nitrogen interstitial close to the SiO<sub>2</sub>/Si<sub>3</sub>N<sub>4</sub> interface, 1.3 Å into the amorphous Si3N4 from interface 1, bonded to 1 N + 1 Si at charge +1, bonded to 1 N + 2 Si at charge -1 by DFT (r2SCAN) (remark: one site in one model; the glass itself may hold the carrier; the same calculation in HSE06 missed its lab check) => (+1/0) charge transition level above the VBM of amorphous Si<sub>3</sub>N<sub>4</sub> 0.05 eV
interstitial H near the interface of amorphous Al2O3 on amorphous Si3N4, 2.3 Å into the amorphous Si3N4 from interface 2, bonded to 1 N at charge +1, bonded to 1 Al + 1 Si at charge -1 by HISS (remark: one site in one model; a metastable level in HSE06; the H stays a proton, with its electrons on the stack's own atoms; its depth differs with its charge; the same calculation in HSE06 missed its lab check) => (0/-1) charge transition level above the VBM of amorphous Si<sub>3</sub>N<sub>4</sub> 0.55 eV